Calculated properties

| Formula | Case | Method | Remark | E$_{vac}$ − E$_{VBM}$ [eV] |
|---|---|---|---|---|
| Bi$_2$InSbS$_6$ | 2D slab | PBE+D4 | doubtful | 6.1 |
| tin cadmium selenide SnCdSe$_2$ | 2D slab, at the lattice parameters of SnHgSe$_2$ | LDA | doubtful | 5.6 |
| tin sulfide SnS$_2$ | 2D slab | PBE | - | 6.3 |
| Mo$_2$S$_3$Se | 2D slab, -1.2% equibiaxial in-plane strain | HSE06@PBE | doubtful | 6.0 |
| thallium oxide Tl$_4$O$_3$ | 2D slab, +1% equibiaxial in-plane strain | vdW-DF-cx | - | 4.5 |
| cadmium tin oxide CdSnO$_2$ | 2D slab, at the lattice parameters of PbSnO$_2$ | PBE | - | 4.4 |
| ScTeCl | 2D slab | HSE06 | - | 7.5 |
| Hf2TiSe6 | sheet, -1% uniaxial strain along a shortest lattice vector | r2SCAN | - | 5.7 |